First-principles data

Crystal	Symmetry	Case	Functional	Remark	Engineering tensile strain at peak stress [%]
PdCu	#221	tensile loading in the [100] direction, uniaxial stress state	DFT (PBEsol)	not checked against measurements; in r2SCAN an instability sets in before the peak	6.8
SiO2	P41212	α-cristobalite structure, in tension along [100], other stresses relaxed	RPBE	not checked against measurements; the crystal gives way abruptly	33.8
ScN	#225	tensile loading in the [111] direction, uniaxial stress state	DFT (PBEsol)	not checked against measurements; in r2SCAN an instability sets in before the peak	37.5
AlTi2N	#194	MAX phase, tensile loading along [0001] under uniaxial-stress conditions	r2SCAN meta-GGA	not checked against measurements	20